Calculated properties

## O/Nb(110) with 26.1 O atoms nm⁻² adsorbed on the originally clean surface, 0.92 nm² cell
r2SCAN+rVV10 results
remark: a rebuilt layer, which a real surface needn't reach; from a provisional projection
initial-state average ICOHP of the back bonds to Nb left unbroken, for surface Nb that gains 3 added O neighbors: -1.88 eV
mean ICOHP per intact Nb–Nb back bond in the modified surface, surface Nb carrying 3 added O: -1.29 eV